Simulation summary

PBEsol gives Ca-doped monoclinic Hf0.5Zr0.5O2 (P21/c) with Ca on 3.12% of cation sites and charge-compensating vacancies on 1.56% of O sites (on a (001) polar-phase template at 0% epitaxial strain, in its own energetically favored orientation, one Zr16Hf15CaO63 quasirandom configuration) (remark: not checked against measurements) a ΔE vs. polar Pca21 film of -42.6 meV per formula unit.
r2SCAN+rVV10 gives monoclinic P21/c HfO2 (epitaxial constraint: polar phase (111), biaxial strain -3%, orientation chosen by lowest energy for this phase) (remark: not checked against measurements; the monoclinic phase is strongly distorted) a ΔE vs. polar Pca21 film of -11.6 meV per formula unit.
r2SCAN+rVV10 gives polar orthorhombic (Pca21) HfO2 with Ba on 3.12% of the cation sites and compensating vacancies on 1.56% of the O sites (clamped to the polar phase's (111) plane at +3% biaxial strain, in its own lowest orientation, one quasi-random Hf31BaO63 cell) (remark: not checked against measurements) a ΔE vs. polar Pca21 film of 0.0 meV per formula unit.
PBEsol gives monoclinic (P21/c) ZrO2 with Ti on 6.25% of the cation sites (clamped to the polar phase's (111) plane at -2% biaxial strain, in its own lowest orientation, one quasi-random Zr30Ti2O64 cell) (remark: not checked against measurements; the monoclinic phase is strongly distorted) a ΔE vs. polar Pca21 film of -12.3 meV per formula unit.
HSE06 on r2SCAN+rVV10 geometries predicts that Pbcn-phase Hf0.5Zr0.5O2 with Ti substituting 6.25% of the cations (on a (001) polar-phase template at -3% epitaxial strain, in its own energetically favored orientation, one Hf15Zr15Ti2O64 quasirandom configuration) (remark: not checked against measurements) has a ΔE vs. polar Pca21 film of -76.9 meV per formula unit.
HSE06 on r2SCAN+rVV10 geometries predicts that polar Pca2₁ ZrO2 containing Gd on 6.25% of cation sites together with compensating O-site vacancies on 1.56% of O sites (on a (111) polar-phase template at 0% epitaxial strain, in its own energetically favored orientation, one Zr30Gd2O63 quasirandom configuration) (remark: not checked against measurements) has a ΔE vs. polar Pca21 film of -0.3 meV per formula unit.
r2SCAN gives tetragonal (P42/nmc) Hf0.5Zr0.5O2 with Sc on 6.25% of the cation sites and compensating vacancies on 1.56% of the O sites (clamped to the polar phase's (111) plane at -2% biaxial strain, in its own lowest orientation, one quasi-random Hf15Zr15Sc2O63 cell) (remark: the same calculation in r2SCAN+rVV10 missed its lab check; the tetragonal cell is distorted, and is tetragonal only on average) a ΔE vs. polar Pca21 film of 13.0 meV per formula unit.
HSE06 on r2SCAN+rVV10 geometries predicts that La-doped monoclinic Hf0.5Zr0.5O2 (P21/c) with La on 6.25% of cation sites and charge-compensating vacancies on 1.56% of O sites (on a (111) polar-phase template at -3% epitaxial strain, in its own energetically favored orientation, one Hf15Zr15La2O63 quasirandom configuration) (remark: not checked against measurements) has a ΔE vs. polar Pca21 film of 16.6 meV per formula unit.
r2SCAN+rVV10 gives tetragonal (P42/nmc) ZrO2 with Ca on 3.12% of the cation sites and compensating vacancies on 1.56% of the O sites (clamped to the polar phase's (111) plane at 0% biaxial strain, in its own lowest orientation, one quasi-random Zr31CaO63 cell) (remark: this method missed its lab check) a ΔE vs. polar Pca21 film of 14.5 meV per formula unit.
LDA predicts that polar orthorhombic (Pca21) ZrO2 with Al on 6.25% of the cation sites and compensating vacancies on 1.56% of the O sites (clamped to the polar phase's (111) plane at -1% biaxial strain, in its own lowest orientation, one quasi-random Zr30Al2O63 cell) (remark: not checked against measurements; the polar phase is strongly distorted; the best-oriented polar phase is strongly distorted) has a ΔE vs. polar Pca21 film of 0.0 meV per formula unit.
r2SCAN+rVV10 predicts that polar Pca2₁ Hf0.5Zr0.5O2 containing Y on 6.25% of cation sites together with compensating O-site vacancies on 1.56% of O sites (on a (111) polar-phase template at 0% epitaxial strain, in its own energetically favored orientation, one Hf15Zr15Y2O63 quasirandom configuration) (remark: not checked against measurements) has a ΔE vs. polar Pca21 film of 0.0 meV per formula unit.
r2SCAN predicts that antipolar orthorhombic Pbca Hf0.5Zr0.5O2 (on a (111) polar-phase template at 0% epitaxial strain, in its own energetically favored orientation, one Hf16Zr16O64 quasirandom configuration) (remark: not checked against measurements) has a ΔE vs. polar Pca21 film of -12.3 meV per formula unit.
HSE06 on r2SCAN+rVV10 geometries predicts that tetragonal (P42/nmc) HfO2 with Si on 6.25% of the cation sites (clamped to the polar phase's (001) plane at +1% biaxial strain, in its own lowest orientation, one quasi-random Hf30Si2O64 cell) (remark: the same calculation in r2SCAN+rVV10 missed its lab check; the polar phase is strongly distorted; the tetragonal cell is distorted, and is tetragonal only on average) has a ΔE vs. polar Pca21 film of -19.6 meV per formula unit.
HSE06 on r2SCAN+rVV10 geometries gives polar Pca2₁ ZrO2 containing Mg on 3.12% of cation sites together with compensating O-site vacancies on 1.56% of O sites (on a (001) polar-phase template at -1% epitaxial strain, in its own energetically favored orientation, one Zr31MgO63 quasirandom configuration) (remark: not checked against measurements) a ΔE vs. polar Pca21 film of 0.0 meV per formula unit.
r2SCAN gives polar orthorhombic (Pca21) Hf0.5Zr0.5O2 with Mg on 3.12% of the cation sites and compensating vacancies on 1.56% of the O sites (clamped to the polar phase's (001) plane at +2% biaxial strain, in its own lowest orientation, one quasi-random Zr16Hf15MgO63 cell) (remark: not checked against measurements) a ΔE vs. polar Pca21 film of -14.3 meV per formula unit.
PBEsol gives Pbcn-phase Hf0.5Zr0.5O2 with Ce substituting 6.25% of the cations (on a (001) polar-phase template at -3% epitaxial strain, in its own energetically favored orientation, one Hf15Zr15Ce2O64 quasirandom configuration) (remark: not checked against measurements) a ΔE vs. polar Pca21 film of 22.9 meV per formula unit.
LDA gives antipolar orthorhombic (Pbca) Hf0.5Zr0.5O2 with Ge on 6.25% of the cation sites (clamped to the polar phase's (001) plane at +2% biaxial strain, in its own lowest orientation, one quasi-random Hf15Zr15Ge2O64 cell) (remark: not checked against measurements) a ΔE vs. polar Pca21 film of 15.1 meV per formula unit.
r2SCAN+rVV10 predicts that non-polar orthorhombic (Pbcn) HfO2 with Ce on 6.25% of the cation sites (clamped to the polar phase's (111) plane at +3% biaxial strain, in its own lowest orientation, one quasi-random Hf30Ce2O64 cell) (remark: not checked against measurements) has a ΔE vs. polar Pca21 film of 27.8 meV per formula unit.
r2SCAN+rVV10 gives polar Pca2₁ HfO2 containing Al on 6.25% of cation sites together with compensating O-site vacancies on 1.56% of O sites (on a (001) polar-phase template at +2% epitaxial strain, in its own energetically favored orientation, one Hf30Al2O63 quasirandom configuration) (remark: not checked against measurements) a ΔE vs. polar Pca21 film of -13.6 meV per formula unit.
LDA gives ZrO2 in the antipolar Pbca structure with a cation-site Ce doping level of 6.25% (on a (001) polar-phase template at 0% epitaxial strain, in its own energetically favored orientation, one Zr30Ce2O64 quasirandom configuration) (remark: not checked against measurements) a ΔE vs. polar Pca21 film of -8.6 meV per formula unit.
PBEsol gives t-phase ZrO2 (space group P42/nmc) with 6.25 cation% Si (on a (001) polar-phase template at -2% epitaxial strain, in its own energetically favored orientation, one Zr30Si2O64 quasirandom configuration) (remark: the same calculation in r2SCAN+rVV10 missed its lab check) a ΔE vs. polar Pca21 film of -38.2 meV per formula unit.
LDA gives Mg:HfO2 in the antipolar Pbca phase, 3.12 cation% Mg, with compensating V_O on 1.56% of O sites (on a (001) polar-phase template at +1% epitaxial strain, in its own energetically favored orientation, one Hf31MgO63 quasirandom configuration) (remark: not checked against measurements) a ΔE vs. polar Pca21 film of -20.2 meV per formula unit.
PBEsol predicts that tetragonal (P42/nmc) ZrO2 with Sr on 3.12% of the cation sites and compensating vacancies on 1.56% of the O sites (clamped to the polar phase's (111) plane at +2% biaxial strain, in its own lowest orientation, one quasi-random Zr31SrO63 cell) (remark: the same calculation in r2SCAN+rVV10 missed its lab check; the tetragonal cell is distorted, and is tetragonal only on average) has a ΔE vs. polar Pca21 film of 1.2 meV per formula unit.
r2SCAN+rVV10 predicts that Al:Hf0.5Zr0.5O2 in the antipolar Pbca phase, 6.25 cation% Al, with compensating V_O on 1.56% of O sites (on a (001) polar-phase template at -1% epitaxial strain, in its own energetically favored orientation, one Hf15Zr15Al2O63 quasirandom configuration) (remark: not checked against measurements) has a ΔE vs. polar Pca21 film of -7.3 meV per formula unit.